{"formula": "AsFCl2", "sg": "Cm", "xc": "rev-vdW-DF2", "shortest Cl nearest-neighbour distance [angstrom]": 2.236, "maximum distance from Cl to its first-shell neighbors [angstrom]": 2.236}
{"formula": "Cl₅Sb", "sg": "P2₁/c, No. 14", "xc": "r2SCAN+D3(BJ)", "shortest Cl nearest-neighbour distance [angstrom]": 2.317, "maximum distance from Cl to its first-shell neighbors [angstrom]": 2.610}